Formula	Space group	Method	Remark	Result
CaZr4O9	C2/m	a search for surface states (r²SCAN)	may differ on a face or cut of like energy; a learned potential puts a cut that couldn't be used 0.14 J/m² lower; the crystal distorts in a learned potential	computed extent of unoccupied surface states into the band gap 0.00 eV; computed extension of filled surface states into the gap from the valence band edge 0.20 eV; computed part of the energy gap Eg taken up by surface states 0.20 eV
iridarsenite (IrAs2)	P21/c	a search for surface states (r²SCAN+rVV10)	may differ on a face or cut of like energy	computed extent of unoccupied surface states into the band gap 0.59 eV; computed extension of filled surface states into the gap from the valence band edge 0.00 eV; computed part of the energy gap Eg taken up by surface states 0.59 eV
double perovskite Sr2YSbO6	-	a search for surface states (r²SCAN)	may differ on a face or cut of like energy	computed extent of unoccupied surface states into the band gap 1.46 eV; computed extension of filled surface states into the gap from the valence band edge 0.61 eV; computed part of the energy gap Eg taken up by surface states 2.07 eV
orthorhombic PbZrO3	Pbam	a search for surface states (r²SCAN)	may differ on a face or cut of like energy	computed extent of unoccupied surface states into the band gap 0.28 eV; computed extension of filled surface states into the gap from the valence band edge 0.00 eV; computed part of the energy gap Eg taken up by surface states 0.28 eV
tetragonal CuGa2AsS2	I-4m2	a search for surface states (r²SCAN)	-	computed extent of unoccupied surface states into the band gap 0.00 eV; computed extension of filled surface states into the gap from the valence band edge 0.00 eV; computed part of the energy gap Eg taken up by surface states 0.00 eV
triclinic Sr3Ga4O9	P-1	a search for surface states (r²SCAN)	-	computed extent of unoccupied surface states into the band gap 0.00 eV; computed extension of filled surface states into the gap from the valence band edge 0.28 eV; computed part of the energy gap Eg taken up by surface states 0.28 eV
AgAsO3	R-3	a search for surface states (r²SCAN+rVV10)	may differ on a face or cut of like energy	computed extent of unoccupied surface states into the band gap 0.00 eV; computed extension of filled surface states into the gap from the valence band edge 0.00 eV; computed part of the energy gap Eg taken up by surface states 0.00 eV
kesterite-type Ag2ZnGeS4	-	a search for surface states (r²SCAN)	may differ on a face or cut of like energy; a learned potential puts a cut that couldn't be used 0.11 J/m² lower	computed extent of unoccupied surface states into the band gap 0.00 eV; computed extension of filled surface states into the gap from the valence band edge 0.37 eV; computed part of the energy gap Eg taken up by surface states 0.37 eV
Sc2Ge2O7	Fd-3m	a search for surface states (r²SCAN)	-	computed extent of unoccupied surface states into the band gap 0.11 eV; computed extension of filled surface states into the gap from the valence band edge 1.21 eV; computed part of the energy gap Eg taken up by surface states 1.31 eV
BeAl2SiN4	I-42m	a search for surface states (r²SCAN)	may differ on a face or cut of like energy	computed extent of unoccupied surface states into the band gap 0.24 eV; computed extension of filled surface states into the gap from the valence band edge 0.66 eV; computed part of the energy gap Eg taken up by surface states 0.89 eV
monoclinic BaSr4O5	C2/m	a search for surface states (r²SCAN)	may differ on a face or cut of like energy	computed extent of unoccupied surface states into the band gap 0.28 eV; computed extension of filled surface states into the gap from the valence band edge 0.23 eV; computed part of the energy gap Eg taken up by surface states 0.51 eV
β-TaON	P21/c	a search for surface states (r²SCAN)	may differ on a face or cut of like energy	computed extent of unoccupied surface states into the band gap 0.00 eV; computed extension of filled surface states into the gap from the valence band edge 0.23 eV; computed part of the energy gap Eg taken up by surface states 0.23 eV
HgCd2Te3	Cc	a search for surface states (r²SCAN+rVV10)	may differ on a face or cut of like energy	computed extent of unoccupied surface states into the band gap 0.00 eV; computed extension of filled surface states into the gap from the valence band edge 0.00 eV; computed part of the energy gap Eg taken up by surface states 0.00 eV
cubic Mg3ZnSe4	P-43m	a search for surface states (r²SCAN+rVV10)	-	computed extent of unoccupied surface states into the band gap 0.00 eV; computed extension of filled surface states into the gap from the valence band edge 0.05 eV; computed part of the energy gap Eg taken up by surface states 0.05 eV
chalcopyrite MgSiP2	I-42d	a search for surface states (r²SCAN+rVV10)	may differ on a face or cut of like energy	computed extent of unoccupied surface states into the band gap 0.16 eV; computed extension of filled surface states into the gap from the valence band edge 0.00 eV; computed part of the energy gap Eg taken up by surface states 0.16 eV
monoclinic AgCdInS3	Cm	a search for surface states (r²SCAN+rVV10)	-	computed extent of unoccupied surface states into the band gap 0.00 eV; computed extension of filled surface states into the gap from the valence band edge 0.00 eV; computed part of the energy gap Eg taken up by surface states 0.00 eV
orthorhombic Ba4MgSi2N6	Fddd	a search for surface states (r²SCAN)	-	computed extent of unoccupied surface states into the band gap 0.87 eV; computed extension of filled surface states into the gap from the valence band edge 0.00 eV; computed part of the energy gap Eg taken up by surface states 0.87 eV
CuAu-ordered InAlAs2	P-4m2	a search for surface states (r²SCAN)	may differ on a face or cut of like energy	computed extent of unoccupied surface states into the band gap 0.10 eV; computed extension of filled surface states into the gap from the valence band edge 0.02 eV; computed part of the energy gap Eg taken up by surface states 0.12 eV
orthorhombic Y3WO7	C222_1	a search for surface states (r²SCAN)	the crystal distorts in a learned potential	computed extent of unoccupied surface states into the band gap 0.00 eV; computed extension of filled surface states into the gap from the valence band edge 0.17 eV; computed part of the energy gap Eg taken up by surface states 0.17 eV
triclinic Ba3Ga4O9	P-1	a search for surface states (r²SCAN)	-	computed extent of unoccupied surface states into the band gap 0.03 eV; computed extension of filled surface states into the gap from the valence band edge 0.19 eV; computed part of the energy gap Eg taken up by surface states 0.22 eV
defect chalcopyrite HgAl2Te4	-	a search for surface states (r²SCAN+rVV10)	may differ on a face or cut of like energy	computed extent of unoccupied surface states into the band gap 0.00 eV; computed extension of filled surface states into the gap from the valence band edge 0.38 eV; computed part of the energy gap Eg taken up by surface states 0.38 eV
Cu2HgSiSe4	Pmn21	a search for surface states (r²SCAN)	may differ on a face or cut of like energy; a narrow gap among heavy atoms, without spin-orbit coupling	computed extent of unoccupied surface states into the band gap 0.00 eV; computed extension of filled surface states into the gap from the valence band edge 0.00 eV; computed part of the energy gap Eg taken up by surface states 0.00 eV
Cu2CdSnTe3S	Cm	a search for surface states (r²SCAN)	a learned potential puts a cut that couldn't be used 0.14 J/m² lower; a narrow gap among heavy atoms, without spin-orbit coupling	computed extent of unoccupied surface states into the band gap 0.00 eV; computed extension of filled surface states into the gap from the valence band edge 0.00 eV
Sr2GeS4	P21/m	a search for surface states (r²SCAN)	-	computed extent of unoccupied surface states into the band gap 0.00 eV; computed extension of filled surface states into the gap from the valence band edge 0.00 eV; computed part of the energy gap Eg taken up by surface states 0.00 eV
Ruddlesden-Popper Ba2SnO4	I4/mmm	a search for surface states (r²SCAN)	-	computed extent of unoccupied surface states into the band gap 0.18 eV; computed extension of filled surface states into the gap from the valence band edge 0.16 eV; computed part of the energy gap Eg taken up by surface states 0.34 eV
orthorhombic MgSiN2	Pna2_1	a search for surface states (r²SCAN)	may differ on a face or cut of like energy	computed extent of unoccupied surface states into the band gap 1.30 eV; computed extension of filled surface states into the gap from the valence band edge 0.76 eV; computed part of the energy gap Eg taken up by surface states 2.06 eV
SrZn2N2	P-3m1	a search for surface states (r²SCAN)	-	computed extent of unoccupied surface states into the band gap 0.03 eV; computed extension of filled surface states into the gap from the valence band edge 0.01 eV; computed part of the energy gap Eg taken up by surface states 0.04 eV
Ag2ZnSnS4	I-42m	a search for surface states (r²SCAN)	-	computed extent of unoccupied surface states into the band gap 0.00 eV; computed extension of filled surface states into the gap from the valence band edge 0.00 eV; computed part of the energy gap Eg taken up by surface states 0.00 eV
stannite Cu2HgSiTe4	-	a search for surface states (r²SCAN+rVV10)	may differ on a face or cut of like energy; a narrow gap among heavy atoms, without spin-orbit coupling	computed extent of unoccupied surface states into the band gap 0.00 eV; computed extension of filled surface states into the gap from the valence band edge 0.00 eV; computed part of the energy gap Eg taken up by surface states 0.00 eV
cubic InGa3Sb4	P-43m	a search for surface states (r²SCAN+rVV10)	-	computed extent of unoccupied surface states into the band gap 0.00 eV; computed extension of filled surface states into the gap from the valence band edge 0.00 eV; computed part of the energy gap Eg taken up by surface states 0.00 eV
tetragonal CuGa2AsTe2	I-4m2	a search for surface states (r²SCAN)	a narrow gap among heavy atoms, without spin-orbit coupling	computed extent of unoccupied surface states into the band gap 0.00 eV; computed extension of filled surface states into the gap from the valence band edge 0.00 eV; computed part of the energy gap Eg taken up by surface states 0.00 eV